Within B3LYP-D4/C-PCM, the second transition state for hydrolysis of the In–As bond in the InAs cluster model In(OH)<sub>2</sub>(H<sub>2</sub>O)-AsH<sub>2</sub> in water (no further explicit waters, etchant at 1 mol/L, hydrolysis; at this point: In-As breaks) is found to have an In–As_LG distance (LG: leaving group) of 3.485 Å and a magnitude of the imaginary vibrational frequency of 67 1/cm.